lithium fluoride, neutral V_F center, 32 atoms/cell / LDA / total magnetic moment per cell: 1 μ_B / largest on-site spin moment: 0.029 μ_B
orthorhombic ordered Sc0.5In0.5N (Pmm2), neutral V_Sc center (site 1 of 3), 24 atoms/cell / PBE (remark: doubtful: the moment doesn't fit the electron count, so bands are partly filled on this k-mesh) / total magnetic moment per cell: 2.434 μ_B / largest on-site spin moment: 0.158 μ_B
orthorhombic Ti2ZrHfO8 (Imm2), Sb_Ti center (site 1 of 2), 1 in every 6 substituted / r2SCAN+rVV10 (remark: doubtful) / total magnetic moment per cell: 0.333 μ_B / largest on-site spin moment: 0.090 μ_B
BiSbSe3, Zn_Bi center in a sheet, 1 in every 7 substituted / PBEsol (remark: doubtful) / total magnetic moment per cell: 0.350 μ_B / largest on-site spin moment: 0.017 μ_B
trigonal SnSi5C6 (P3m1), N_C center (site 6 of 6), 1 in every 24 substituted / SCAN (remark: doubtful) / total magnetic moment per cell: 0.125 μ_B / largest on-site spin moment: 0.007 μ_B
orthorhombic Bi2SO5 (Aem2), neutral V_Bi center (5-fold site), 32 atoms/cell / r2SCAN+D3(BJ)-ATM / total magnetic moment per cell: 3 μ_B / largest on-site spin moment: 0.180 μ_B
monoclinic ordered Cd0.25Mg0.75F2 (C2/m), O_F center (site 3 of 3), with 6.25% oxygen / PBE / total magnetic moment per cell: 1 μ_B / largest on-site spin moment: 0.888 μ_B
orthorhombic SnHfO4 (Cmmm), neutral V_Sn center, 24-atom supercell at +1.6% (100) epitaxial strain, {110} in tetragonal indexing / PBE / total magnetic moment per cell: 4 μ_B / largest on-site spin moment: 0.630 μ_B
monoclinic Sc4YN5 (C2/m), neutral V_Sc center (site 1 of 2), 30 atoms/cell / PBEsol (remark: doubtful: the moment doesn't fit the electron count, so bands are partly filled on this k-mesh) / total magnetic moment per cell: 1.43 μ_B / largest on-site spin moment: 0.172 μ_B
CsH2PO4 (P21/m), neutral Cs vacancy, 32-atom cell / LDA / total magnetic moment per cell: 1 μ_B / largest on-site spin moment: 0.090 μ_B
trigonal ordered Mg0.5Zn0.5Se (P3m1), neutral V_Mg center (site 2 of 3), 36 atoms/cell / PBE (remark: doubtful: the moment doesn't fit the electron count, so bands are partly filled on this k-mesh) / total magnetic moment per cell: 0.999 μ_B / largest on-site spin moment: 0.144 μ_B
trigonal germanium nitride (P31c), neutral N_i center, 28 atoms/cell / LDA / total magnetic moment per cell: 1 μ_B / largest on-site spin moment: 0.332 μ_B
beta-TaNO, P_O center, 1 in every 8 substituted / SCAN / total magnetic moment per cell: 1 μ_B / largest on-site spin moment: 0.288 μ_B
trigonal Ga3PAs2 (P3m1), neutral V_As center (site 1 of 4), 36 atoms/cell / MS2 (remark: doubtful: the moment doesn't fit the electron count, so bands are partly filled on this k-mesh) / total magnetic moment per cell: 0.500 μ_B / largest on-site spin moment: 0.046 μ_B
Ga6P5As (P3m1), Ge substituting for P (site 5 of 5), 5% Ge / r2SCAN (remark: doubtful: the moment doesn't fit the electron count, so bands are partly filled on this k-mesh) / total magnetic moment per cell: 0.556 μ_B / largest on-site spin moment: 0.077 μ_B
orthorhombic silica (Ima2), N_O center (site 3 of 3), with 6.25% nitrogen / PBEsol / total magnetic moment per cell: 1 μ_B / largest on-site spin moment: 0.501 μ_B